We ran r2SCAN+SOC on a (100)-oriented surface of orthorhombic LaLiSn2 in Cmcm (11.3 Å film) (remark: doubtful: it includes the strain energy of another functional's geometry) and found that its surface energy is 0.8 J m-2. When a (110)-oriented surface of tetragonal AlY2Zn in P4/mmm (7.5 Å film) is calculated with HSE12+SOC (remark: doubtful: it includes the strain energy of another functional's geometry), the surface energy is 1.2 J m-2. When a (100)-oriented surface of tetragonal Ag2GeMgO4 in I-4 (5.0 Å film) is calculated with PBEsol, the surface energy is 0.8 J m-2. We ran HSEsol on a (100)-oriented surface of tetragonal BrCs2N3 in P4/mbm (9.4 Å film) (remark: doubtful: it includes the strain energy of another functional's geometry) and found that its surface energy is 0.2 J m-2. When a (101)-oriented surface of tetragonal CaCl3Rb in P4/mbm (8.7 Å film) is calculated with LAK (remark: doubtful: it includes the strain energy of another functional's geometry), the surface energy is 0.4 J m-2. We ran BLYP on the (001) surface of NbNiAs in Pnma (3.6 Å film) (remark: doubtful: it includes the strain energy of another functional's geometry) and found that its surface energy is 1.0 J m-2. We ran HSE06 on a (100)-oriented surface of tetragonal B2Fe2N3Y3 in I4/mmm (3.4 Å film) (remark: doubtful: it includes the strain energy of another functional's geometry) and found that its surface energy is 1.9 J m-2. We ran SOGGA on a (010)-oriented surface of orthorhombic MnPt2Zn8 in Immm (10.5 Å film) (remark: not the ground state; doubtful: it includes the strain energy of another functional's geometry) and found that its surface energy is 1.2 J m-2. When a (110)-oriented surface of tetragonal CMoTi in I4_1md (7.5 Å film) is calculated with BEEF-vdW (remark: doubtful: it includes the strain energy of another functional's geometry), the surface energy is 2.8 J m-2. When a (100)-oriented surface of tetragonal Cl3FrTl2 in I4/mmm (7.0 Å film) is calculated with PET-MAD-S 1.6 (machine-learned potential), the surface energy is 0.2 J m-2. When a (10-10)-oriented surface of trigonal Al4Fe7Ga in P-3m1 (10.5 Å film) is calculated with HISS (remark: doubtful: it includes the strain energy of another functional's geometry), the surface energy is 1.7 J m-2. When a (110)-oriented surface of orthorhombic AuS4V2 in Imm2 (15.3 Å film) is calculated with PBEsol, the surface energy is 1.1 J m-2. When a (101)-oriented surface of tetragonal Fe3TaV2 in P4/mmm (10.7 Å film) is calculated with mBEEF (remark: doubtful: it includes the strain energy of another functional's geometry), the surface energy is 3.1 J m-2. When the (100) surface of LaScPt2Zn in I-4m2 (8.1 Å film) is calculated with PET-OMAD-S (machine-learned potential), the surface energy is 1.1 J m-2. We ran HSEsol on a (100)-oriented surface of tetragonal Au3In4Sn2 in I-4m2 (9.3 Å film) (remark: doubtful: it includes the strain energy of another functional's geometry) and found that its surface energy is 0.7 J m-2. When a (100)-oriented surface of monoclinic Al2Ni in C2/m (19.3 Å film) is calculated with LDA (remark: doubtful: it includes the strain energy of another functional's geometry), the surface energy is 1.4 J m-2. We ran PBEsol on a (11-20)-oriented surface of trigonal Cd3S2Te2Zn in P3m1 (6.4 Å film) and found that its surface energy is 0.3 J m-2. When a (001)-oriented surface of tetragonal SnTaTi in I4/mmm (7.3 Å film) is calculated with HSE06 (remark: doubtful: it includes the strain energy of another functional's geometry), the surface energy is 1.0 J m-2. We ran r2SCAN on a (110)-oriented surface of tetragonal MnRhZr2 in P4/mmm (4.5 Å film) (remark: doubtful: a missing or small moment may come from starting with too little spin, or none) and found that its surface energy is 2.0 J m-2. We ran vdW-DF-C09 on a (110)-oriented surface of tetragonal MoNbTaW in P4mm (11.3 Å film) (remark: doubtful: it includes the strain energy of another functional's geometry) and found that its surface energy is 3.3 J m-2. When a (11-20)-oriented surface of rhombohedral CoNiPtSi3 in R3m (3.7 Å film) is calculated with r2SCAN+rVV10 (remark: doubtful: the cells may differ in a second way, such as a distortion that only some of them made, so their differences needn't come from the stated change), the surface energy is 1.9 J m-2. When a (110)-oriented surface of cubic FeRuSnZr in F-43m (8.9 Å film) is calculated with MACE-MPA-0 (machine-learned potential), the surface energy is 1.6 J m-2. When a (010)-oriented surface of orthorhombic CuSc3 in Immm (7.1 Å film) is calculated with r2SCAN, the surface energy is 1.2 J m-2. We ran HSE06 on a (11-20)-oriented surface of trigonal AgAl6NiPt2 in P3m1 (8.4 Å film) (remark: doubtful: it includes the strain energy of another functional's geometry) and found that its surface energy is 1.4 J m-2.